the gas-phase ligand exchange WH3Cl2 + BH3 → WH4Cl + BH2Cl; collision-limit rate theory on PW6B95-D3(BJ)//ωB97X-D3(BJ) (remark: not checked against measurements; no saddle was found, and the real rate may be far lower; the pair may be trapped as a complex; strong spin-orbit coupling is left out); log10 k∞ at 100 °C (upper limit, k∞ in cm³ molecule⁻¹ s⁻¹) -16.0; log10 k∞ at 200 °C (upper limit, k∞ in cm³ molecule⁻¹ s⁻¹) -14.4; log10 k∞ at 300 °C (upper limit, k∞ in cm³ molecule⁻¹ s⁻¹) -13.3; log10 k∞ at 400 °C (upper limit, k∞ in cm³ molecule⁻¹ s⁻¹) -12.5
vapor-phase conversion of InCl3 to In(CH3N(CH3)NH)Cl2 by protonolysis with (CH3)2NNH2 (byproduct HCl); collision-limit rate theory on CCSD(T)//ωB97X-D3(BJ) (remark: the same calculation in ωB97M-V missed its lab check on rates; no saddle was found, and the real rate may be far lower; the pair may be trapped as a complex); log10 k∞ at 100 °C (upper limit, k∞ in cm³ molecule⁻¹ s⁻¹) -20.5; log10 k∞ at 200 °C (upper limit, k∞ in cm³ molecule⁻¹ s⁻¹) -18.3; log10 k∞ at 300 °C (upper limit, k∞ in cm³ molecule⁻¹ s⁻¹) -16.9; log10 k∞ at 400 °C (upper limit, k∞ in cm³ molecule⁻¹ s⁻¹) -15.9